We ran r²SCAN+rVV10 on the reaction Nb-O + HF → Nb-F + H-O of one molecule with one Nb-O bond in a-Nb2O5 (post-reaction structure for one scissile bond (1.79 Å, chosen for a low TS), attacked Nb center bound to 6 O, leaving-group O to 2 Nb at 144° to the scissile bond) (remark: a learned potential made the glass; other bonds change too; the molecule falls apart with no barrier; the attacked bond doesn't fully break) and found that its Bader charge on the attacked Nb atom is 2.91 e, its leaving O Bader charge is -1.25 e, its partial charge (Bader) on the molecule's F is -0.74 e and its partial charge (Bader) on the transferred H is 0.64 e.